* Ag2 F6 Ga1 Pd1 (space group P$\bar{1}$, #2), (110)-oriented surface, 12.9 Å thick layer: DFT-PBEsol (remark: doubtful: the cells may differ in a second way, such as a distortion that only some of them made, so their differences needn't come from the stated change) density of states within about 0.2 eV of the Fermi level 0.329 states/eV per atom
* Rb2ReCl6 (space group Fm-3m), (111) surface, 17.2 Å film: HSEsol (remark: not the ground state) ionization potential 6.5 eV
* Mo1 Zn4 Zr1 (space group F$\bar{4}$3m, #216), neutral Zr$_\text{Zn}$ center, 24-atom cell, chemical potentials of the pure elements: vdW-DF-cx (remark: doubtful: it includes the strain energy of another functional's geometry) formation energy 1.2 eV
* Ge1 S2 Se2 Sn1 (space group Cm, #8): HSE06+D3 (remark: doubtful: differences from other cells or methods may come from unequal k-meshes, smearings or other settings) electron effective mass 0.40 m_e